Computed values

Formula & Space group & System & Method & Remark & Result \\
\hline
W2Al5 & P4/mbm & - & PET-OMat-S (machine-learned potential) & - & lowest ω$_{opt}$(Γ) (< 0 if imaginary) -68.23 1/cm \\
ScPt$_2$Zn$_3$ & P6/mmm & neutral Zn-site vacancy (VZn), 36-atom cell, from the pure elements & MACE-MPA-0 (machine-learned potential) & - & ΔE$_f$ 1.02 eV \\
LiSrP & P6$_3$/mmc & neutral P self-interstitial ($\mathrm{P_{i}}$), 24-atom cell, from the pure elements & HSE06 & doubtful: it includes the strain energy of another functional's geometry & ΔE$_f$ 1.78 eV \\
Y$_3$NiCu$_2$Al$_3$ & P31m & neutral Al-site vacancy (VAl), 27-atom cell & r2SCAN+SOC & - & N(E) within ~0.4 eV of E$_F$ 0.678 states/eV per atom \\
SnSi$_2$ & P2/m & - & GAM & - & calculated highest occupied to lowest unoccupied eigenvalue gap 0.091 eV \\
Rh$_8$Sn (001) surface & I4/mmm & 7.7 Å film & HSEsol & - & WF 5.18 eV \\
RuSn & Pm-3m & (110) surface, 18.1 Å film & r2SCAN+SOC & - & surface energy γ 0.98 J m-2 \\
MnGa$_2$S$_4$ (manganese thiogallate) & R3m & nanosheet, 2 layers & r²SCAN & doubtful & WF 6.08 eV \\
Fe4Pt2Pd2GaSi2Ge & I4mm & - & SCAN+rVV10 & - & N(E) within ~0.4 eV of E$_F$ 0.548 states/eV per atom; spin polarization near E$_F$ -58.18 %; largest atomic spin magnetic moment 2.416 Bohr magnetons \\
MgTl$_2$Cl$_4$ & C2/m & - & vdW-DF-C09 & - & effective mass of electrons 0.99 m_e \\
Rh4Co & C2/m & (001) surface, 5.6 Å film & SOGGA & doubtful: it includes the strain energy of another functional's geometry & surface energy γ 2.97 J m-2 \\
Ba$_2$La$_4$As$_3$N$_2$ & I4/mmm & neutral La-site vacancy (VLa), 33-atom cell & r²SCAN & - & N(E) within ~0.4 eV of E$_F$ 0.037 states/eV per atom \\
Cu2HgSiSSe3 & Cm & (010) surface, 4.0 Å film & HISS & - & ionization potential (IP) 6.47 eV \\
Ga$_3$AlSb$_4$ & P$\bar{4}$m2 & neutral Ga self-interstitial ($\mathrm{Ga_{i}}$), 32-atom cell, from the pure elements & SevenNet-0 (machine-learned potential) & - & ΔE$_f$ 1.26 eV \\
ZrTiAg (001) surface & P4/nmm & 9.3 Å film & PBEsol+DMFT & - & largest persistent d-electron local moment in the paramagnet 0.205 Bohr magnetons; highest instantaneous on-site magnetic moment of the d electrons 1.661 Bohr magnetons; quasi-particle mass in units of the bare band mass 1.104 \\
V$_2$WRh (110) surface & P4/mmm & 6.4 Å film & HSE06 & - & WF 4.61 eV \\